Q: What does r2SCAN give for SrPt2Zn2 (P4/nmm)?
A: The interband contribution to ε2 at 3 eV is 10 and the interband contribution to ε2 at 5 eV is 4.6.

Task: estimate the r2SCAN result for HfRh8Sb2 (Immm).
Answer: interband contribution to ε2 at 0.5 eV 90, interband contribution to ε2 at 0.75 eV 69, interband contribution to ε2 at 1 eV 61, interband contribution to ε2 at 1.25 eV 49, interband contribution to ε2 at 1.5 eV 40 and interband contribution to ε2 at 2 eV 28